First-principles data

r2SCAN meta-GGA predicts that Ca8Au2Bi in C2/m has a closest Ca–Au contact distance of 3.00 angstrom and a closest Ca–Bi contact distance of 3.37 angstrom.

r2SCAN meta-GGA gives Pu1 Se2 in #129 a Pu 6d orbital occupancy per atom of 2.1, a Pu 5f orbital occupancy per atom of 5.4, a band center ε_5f − E$_{F}$ of occupied Pu states of -1.29 eV, a Se 4p orbital occupancy per atom of 4.3 and a band center ε_4p − E$_{F}$ of occupied Se states of -3.37 eV.

r2SCAN+U shifted to the HSE06 gap gives Fe1 In1 Mg1 O4 in #74 an index of refraction along a at a wavelength of 589 nm of 1.98, a refractive index n$_{b}$ at 589 nm of 2.02 and a refractive index at 589 nm for light polarized along c of 2.01.

r2SCAN meta-GGA gives the 193Ir Mössbauer effect in Hf1 Ir1 Mg1 Zn1 in #216 a δ$_{IS}$ (Ir, rel. to Ir metal) of 1.59 mm/s and a ΔE$_{Q}$(Ir) of 0.00 mm/s.